Q: What does r2SCAN+rVV10 give for Ag2In2GeS6 (Cc, #9)?
A: The net spin moment is 0.00 μ_B/atom.

Task: estimate the HSEsol result for Ba16ThTi7Se32 (Cm, #8).
Answer: net spin moment 0.00 μ_B/atom